Calculated properties

Li4Hf3S8 in R-3m / HSE06 / theoretical band gap: 2.18 eV
Sc4AuC2Sb in P-6m2 / r2SCAN / mean Bader charge (Sc): 1.67 e / mean Bader charge (Au): -1.20 e / mean Bader charge (C): -2.23 e / mean Bader charge (Sb): -1.02 e
C15H17N3O4 in P-1 / r2SCAN + spin-orbit coupling / valence spin splitting: 0.00 meV / valence spin splitting coefficient α: 0.00 eV Å / conduction spin splitting: 0.00 meV / conduction spin splitting coefficient α: 0.00 eV Å
PtBe in Pm-3m / r2SCAN / mean Bader basin volume (Pt): 20.7 Å³ / mean Bader basin volume (Be): 1.9 Å³